Computed values

[r2SCAN-L] CaPtAuIn (space group R3m), on the lattice of SrPtAuIn: mean density of states in a window of roughly ±0.2 eV centred on E_F = 0.480 states/eV per atom, Fermi velocity averaged over the Fermi surface = 7.071 10⁵ m/s